Computed values

r2SCAN+rVV10 shifted to the HSE06 gap run on Rb3ErY2S6 (space group C2/m) (remark: 4f levels left out) finished: direct absorption onset at α = 1 μm⁻¹ = 3.95 eV, calculated absorption onset energy minus bandgap = 0.70 eV, direct absorption onset at α = 10 μm⁻¹ = 4.01 eV, α_dir(589 nm) = 0.00 per μm, ideal solar cell efficiency for a 0.5 μm thick absorber with direct absorption only = 0.0 %
r2SCAN+rVV10 shifted to the HSE06 gap run on rhombohedral Cs4La3ErS8 (space group R-3m) (remark: 4f levels left out) finished: direct absorption onset at α = 1 μm⁻¹ = 3.39 eV, calculated absorption onset energy minus bandgap = 0.20 eV, direct absorption onset at α = 10 μm⁻¹ = 3.69 eV, α_dir(589 nm) = 0.00 per μm, ideal solar cell efficiency for a 0.5 μm thick absorber with direct absorption only = 1.7 %
r2SCAN shifted to the HSE06 gap run on monoclinic Cu2ZnF8 (space group P21/c) finished: direct absorption onset at α = 1 μm⁻¹ = 3.27 eV, calculated absorption onset energy minus bandgap = 0.17 eV, direct absorption onset at α = 10 μm⁻¹ = 3.69 eV, α_dir(589 nm) = 0.00 per μm, ideal solar cell efficiency for a 0.5 μm thick absorber with direct absorption only = 2.4 %
r2SCAN+rVV10 shifted to the HSE06 gap run on Tl2ReCl5F (space group I4mm) finished: direct absorption onset at α = 1 μm⁻¹ = 3.01 eV, calculated absorption onset energy minus bandgap = 0.19 eV, direct absorption onset at α = 10 μm⁻¹ = 3.29 eV, α_dir(589 nm) = 0.00 per μm, ideal solar cell efficiency for a 0.5 μm thick absorber with direct absorption only = 2.8 %
r2SCAN+rVV10 shifted to the HSE06 gap run on monoclinic InRhF6 (space group C2/m) finished: direct absorption onset at α = 1 μm⁻¹ = 4.18 eV, calculated absorption onset energy minus bandgap = 0.17 eV, direct absorption onset at α = 10 μm⁻¹ = 4.59 eV, α_dir(589 nm) = 0.00 per μm, ideal solar cell efficiency for a 0.5 μm thick absorber with direct absorption only = 0.0 %
r2SCAN shifted to the HSE06 gap run on RbPbIF2 (space group Cmcm) finished: direct absorption onset at α = 1 μm⁻¹ = 4.43 eV, calculated absorption onset energy minus bandgap = 0.20 eV, direct absorption onset at α = 10 μm⁻¹ = 4.63 eV, α_dir(589 nm) = 0.00 per μm, ideal solar cell efficiency for a 0.5 μm thick absorber with direct absorption only = 0.0 %
r2SCAN shifted to the HSE06 gap run on KPuO2(NO3)3 (space group C2/c) finished: direct absorption onset at α = 1 μm⁻¹ = 4.30 eV, calculated absorption onset energy minus bandgap = 0.80 eV, direct absorption onset at α = 10 μm⁻¹ = 4.82 eV, α_dir(589 nm) = 0.00 per μm, ideal solar cell efficiency for a 0.5 μm thick absorber with direct absorption only = 0.2 %
r2SCAN shifted to the HSE06 gap run on monoclinic RbHB2P2O9 (space group P21/c) finished: direct absorption onset at α = 1 μm⁻¹ = 8.86 eV, calculated absorption onset energy minus bandgap = 1.08 eV, direct absorption onset at α = 10 μm⁻¹ = 9.80 eV, α_dir(589 nm) = 0.00 per μm, ideal solar cell efficiency for a 0.5 μm thick absorber with direct absorption only = 0.0 %